Computed values

r²SCAN+U run on GeVO4 [I4_1md, no. 109] finished: calculated Kane energy parameter of the lowest vertical band-to-band transition = 0.01 eV, calculated absorption onset relative to the band gap = 0.30 eV, birefringence (λ = 589 nm) = 0.050, RI at 589 nm = 2.90